First-principles data

Within RPBE//rev-vdW-DF2, the reaction Ru(chd)(CO)3* → Ru(chd)(CO)2* + CO* on Ru(10-15) precovered with 5.9 NH per nm² (1.69 nm² cell, chd: 1,3-cyclohexadiene) (remark: the layer rearranges into a higher form than its reference, and a lower one may exist; the search may have missed a lower arrangement of the layer; the clean surface was searched harder than the layer; it binds differently on the clean surface) is found to have an energy of the transition state less that on the clean surface, both relative to the gas of 1.11 eV.
Within B2GP-PLYP-D3(BJ)//ωB97X-D3(BJ), the gas-phase dissociative electron attachment e⁻ + MoCl5(OSiMe3) → MoCl5 + OSiMe3⁻ (remark: not checked against measurements) is found to have a thermochemical threshold energy at 0 K of 0.07 eV.
Within RPBE, a dangling bond of Si3≡Si• type near the Si(001)/HfO2 interface (0.7 Å into the Si from interface 2, the lower (001) face of Si against HfO2, total charge 0, reaction: Si• + H2S → Si-SH + H) (remark: one path at one site in one model; the released atom ends up bonded, not free; not checked against measurements) is found to have an energy of the final state relative to the neutral dangling bond alone and H2S in the gas of 0.35 eV.
the aqueous conversion of [Mn(SO4)(H2O)5]⁺ (octahedral, quintet, ligand bound by 1 sulfuryl O) to [Mn(HSO4)(OH)(H2O)4]⁺ (octahedral, quintet, ligand bound by 1 sulfuryl O, protonated at sulfuryl O) (balanced by liquid water; ligand, in any protonation state: sulfate) was studied in PBE0-D3(BJ)/SMD//B3LYP-D4 with no outer waters (remark: not checked against measurements), where its standard Gibbs energy change at 25 °C equals 2.9 kJ/mol.
the reaction CH3CH(CH3)NCCH3* → CH3CH(CH3)NCCH2* + H* on Al/Cu-terminated η2-CuAl(001) (axes b < c < a) was studied in harmonic transition-state theory on rev-vdW-DF2 (remark: this method missed its lab check on barriers), where its log10 of the forward rate constant in s⁻¹ (200 °C) equals 2.5, its log10 of the forward rate constant in s⁻¹ (300 °C) equals 4.2, its log10 of the forward rate constant in s⁻¹ (400 °C) equals 5.4 and its log10 of the backward rate constant in s⁻¹ (300 °C, per site at unit coverages) equals 5.1.
Within r²SCAN, rock-salt Al0.67Sc0.33N co-doped with 2.08 at.% Ca and 2.08 at.% Si (cation basis) (zero stress, one Al30Sc16SiCaN48 special quasirandom structure (SQS)) (remark: not checked against measurements) is found to have a lattice constant a of 4.234 Å.
diffusion of the pair of substitutional Si and a vacancy on Ti sites along the Σ13 (510)[001] symmetric tilt grain boundary in rock-salt TiN was studied in r²SCAN (remark: not checked against measurements; not relaxed in its magnetic state), where its migration barrier (along [001]) equals 2.00 eV, its migration barrier in the easiest direction minus the bulk's equals -1.70 eV and its migration barrier in the easiest direction minus the bulk's, plus the segregation energy equals -3.07 eV.
The reaction La* + Cl* + CF3COOH(g) → La(CF3COO)* + HCl(g) at a top La atom (originally bonded to 8 Cl) on LaCl3(10-10) (1.96 nm² cell) was studied in rev-vdW-DF2//r²SCAN+rVV10 (remark: not checked against measurements), where its reaction energy of the ligand's uptake equals -0.36 eV.